DFT results

Task: estimate the r²SCAN with spin–orbit coupling result for La$_{2}$O$_{7}$ScTa (Imma, no. 74).
Answer: r2SCAN gap with the coupling 3.89 eV

Task: estimate the r2SCAN result for Na$_{2}$P$_{2}$S$_{6}$ (P2$_{1}$/m, no. 11).
Answer: gap slope with pressure -49.7 meV/GPa, computed gap slope with log volume 0.64 eV and hydrostatic bulk modulus 12.8 GPa